First-principles data

We ran r²SCAN on Al2TiO5 (C2/c) and found that its electronic contribution to the dielectric constant is 4.30, its lowest optical phonon frequency at Γ is 89 cm^-1, its highest phonon frequency at Γ with the non-analytical term correction is 918 cm^-1, its lowest polar transverse optical phonon frequency ωTO is 89 cm^-1 and its zero-frequency birefringence is 5.02.
We ran r²SCANh on magnesium zinc phosphide (Mg₂ZnP₂) (#156) and found that its electronic contribution to the dielectric constant is 8.81, its lowest optical phonon frequency at Γ is 122 cm^-1 and its highest phonon frequency at Γ with the non-analytical term correction is 412 cm^-1.
When Ba₂CsGeO₄F (#140) is calculated with r²SCAN, the electronic contribution to the dielectric constant is 3.26, the lowest optical phonon frequency at Γ is 57 cm^-1 and the highest phonon frequency at Γ with the non-analytical term correction is 742 cm^-1.
We ran HSE06, on the structure from r²SCAN on titanium tantalum vanadium oxide (TiTaVO₆) (#102) and found that its electronic contribution to the dielectric constant is 5.47.
When NiAs-type magnesium telluride is calculated with HSEsol, the electronic contribution to the dielectric constant is 7.78, the lowest optical phonon frequency at Γ is 96 cm^-1 and the highest phonon frequency at Γ with the non-analytical term correction is 314 cm^-1.
We ran r²SCANh on LaNb3O6 (P6322) and found that its electronic contribution to the dielectric constant is 7.96, its lowest optical phonon frequency at Γ is 64 cm^-1 and its highest phonon frequency at Γ with the non-analytical term correction is 717 cm^-1.
When gallium selenide (Ga₂Se₅) (#87) is calculated with r²SCANh, the electronic contribution to the dielectric constant is 8.73, the lowest optical phonon frequency at Γ is 82 cm^-1 and the highest phonon frequency at Γ with the non-analytical term correction is 295 cm^-1.
We ran r²SCANh on GaCdPS (#160) and found that its electronic contribution to the dielectric constant is 7.08, its lowest optical phonon frequency at Γ is 60 cm^-1 and its highest phonon frequency at Γ with the non-analytical term correction is 378 cm^-1.
When SnTi₂Al₂GeSiO₁₃ (#143) is calculated with r²SCAN, the electronic contribution to the dielectric constant is 3.66, the lowest optical phonon frequency at Γ is 108 cm^-1 and the highest phonon frequency at Γ with the non-analytical term correction is 1219 cm^-1.
We ran r²SCANh on Zn₄HgSi₅As₁₀ (#82) and found that its electronic contribution to the dielectric constant is 10.81, its lowest optical phonon frequency at Γ is 45 cm^-1 and its highest phonon frequency at Γ with the non-analytical term correction is 415 cm^-1.
We ran HSE06 on LiLu2O2(BO3) (Pbam) and found that its electronic contribution to the dielectric constant is 3.21, its lowest optical phonon frequency at Γ is -195 cm^-1 and its highest phonon frequency at Γ with the non-analytical term correction is 1466 cm^-1.
We ran HSEsol on CsSmSiS4 (P212121) and found that its electronic contribution to the dielectric constant is 4.26, its lowest optical phonon frequency at Γ is 19 cm^-1 and its highest phonon frequency at Γ with the non-analytical term correction is 597 cm^-1.
We ran r²SCANh on BaTa2O6 (C2/m) and found that its electronic contribution to the dielectric constant is 3.53, its lowest optical phonon frequency at Γ is 81 cm^-1 and its highest phonon frequency at Γ with the non-analytical term correction is 893 cm^-1.
We ran HSE06 on MoB₂O₆ (#5) and found that its electronic contribution to the dielectric constant is 2.42, its lowest optical phonon frequency at Γ is 13 cm^-1 and its highest phonon frequency at Γ with the non-analytical term correction is 1505 cm^-1.
We ran r²SCAN on TaZr₃O₃NS₄ (#4) and found that its electronic contribution to the dielectric constant is 7.88, its lowest optical phonon frequency at Γ is 82 cm^-1 and its highest phonon frequency at Γ with the non-analytical term correction is 779 cm^-1.
We ran r²SCANh on potassium silver gold sulfide (K₂AgAuS₂) (#12) and found that its electronic contribution to the dielectric constant is 3.44, its lowest optical phonon frequency at Γ is 51 cm^-1 and its highest phonon frequency at Γ with the non-analytical term correction is 355 cm^-1.
We ran r²SCAN on SrZnSiS4 (P31) and found that its electronic contribution to the dielectric constant is 4.78.
When As2Te2Se (R-3m) is calculated with HSE06+D3, the electronic contribution to the dielectric constant is 27.08, the lowest optical phonon frequency at Γ is 53 cm^-1 and the highest phonon frequency at Γ with the non-analytical term correction is 241 cm^-1.
We ran r²SCANh on Sm4Si2O7Te3 (I41/amd) and found that its electronic contribution to the dielectric constant is 5.90, its lowest optical phonon frequency at Γ is 22 cm^-1 and its highest phonon frequency at Γ with the non-analytical term correction is 984 cm^-1.
When W₃Ta₂OsAl₂Mg₂Sr₂Ba₈O₃₀ (#71) is calculated with r²SCAN+U, the electronic contribution to the dielectric constant is 6.62, the largest principal Born effective charge of W is 18.12 e and the highest principal index of refraction is 3.10.
When MgZn2BeO4 (I-42m) is calculated with r²SCAN, the electronic contribution to the dielectric constant is 3.50, the lowest optical phonon frequency at Γ is 171 cm^-1, the highest phonon frequency at Γ with the non-analytical term correction is 805 cm^-1 and the average polar-mode frequency ⟨ω⟩ is 411 cm^-1.
When NaScTi2O6 (R3) is calculated with PBE0, the electronic contribution to the dielectric constant is 3.59, the lowest optical phonon frequency at Γ is 112 cm^-1 and the highest phonon frequency at Γ with the non-analytical term correction is 779 cm^-1.
When magnesium zinc oxide (MgZn₃O₄) (#221) is calculated with r²SCAN, the electronic contribution to the dielectric constant is 4.32, the lowest optical phonon frequency at Γ is 145 cm^-1 and the highest phonon frequency at Γ with the non-analytical term correction is 590 cm^-1.
When boron fluoride oxide (#61) is calculated with r²SCAN, the electronic contribution to the dielectric constant is 2.17, the lowest optical phonon frequency at Γ is 25 cm^-1 and the highest phonon frequency at Γ with the non-analytical term correction is 1415 cm^-1.